With rev-vdW-DF2//r²SCAN+rVV10, we obtain for Br-covered Pd(111) at a coverage of 15.3 Br atoms/nm², starting from the clean surface (0.79 nm^2 surface supercell) (remark: a rebuilt layer, which a real surface needn't reach; its electronic state is in doubt; r2SCAN+rVV10 missed its lab check on level shifts; r2SCAN+rVV10's magnetism here may be an artefact) a work function Φ of 5.60 eV and a work function change relative to the unmodified surface of 0.10 eV.
With RPBE on rescaled r²SCAN geometries, we obtain for a freestanding 0.43 nm (111) film of cubic OsAl [Pm-3m, no. 221] (5 atomic layers, symmetric Al termination) (remark: this method missed its lab check on elements' work functions) a work function of 4.62 eV.
With RPBE on rescaled r²SCAN geometries, we obtain for a free-standing wire, 0.45 nm across and running along [100], of orthorhombic palladium monosilicide [Pnma, no. 62] (6 atoms per unit cell, composition Pd₃Si₃) (remark: this method missed its lab check on elements' work functions; partly reconstructed from the ideal cut; counted from a Fermi level inside its gap) a work function of 4.26 eV.
With RPBE on rescaled r²SCAN geometries, we obtain for a freestanding 0.38 nm (101) film of tetragonal ditungsten nitride [I4₁/amd, no. 141] (thickness 6 atomic layers, W outermost on both faces, cuts 0.94 Å above the N/W layer beneath) (remark: this method missed its lab check on elements' work functions) a work function of 4.07 eV.
With PBEsol on rescaled r²SCAN geometries, we obtain for a free-standing wire, 0.43 nm across and running along [001], of orthorhombic titanium disilicide [Fddd, no. 70] (a shortest and c longest, Ti₃Si₆ per period, 9 atoms in total) (remark: this method missed its lab check on elements' work functions; partly reconstructed from the ideal cut) a work function of 4.25 eV.
Calculations on O-covered Ir(111) at a coverage of 7.9 O atoms/nm², starting from the clean surface (0.76 nm^2 surface supercell) with rev-vdW-DF2//r²SCAN+rVV10 (remark: r2SCAN+rVV10 missed its lab check on level shifts) yield a work function Φ of 6.15 eV and a work function change relative to the unmodified surface of 0.38 eV.
Calculations on a free-standing 2.97 nm thick (112) film of Al3Ti [I4/mmm] (D022 structure, 13 atomic layers) with r2SCAN meta-GGA (remark: this method missed its lab check on elements' work functions; magnetic here, unlike the bulk, perhaps spuriously) yield a work function of 4.17 eV.
Calculations on Cl-covered Rh(100) at a coverage of 0.9 Cl atoms/nm², starting from the clean surface (1.15 nm^2 surface supercell) with RPBE//r²SCAN+rVV10 (remark: r2SCAN+rVV10 missed its lab check on level shifts) yield a work function Φ of 4.88 eV and a work function change relative to the unmodified surface of -0.04 eV.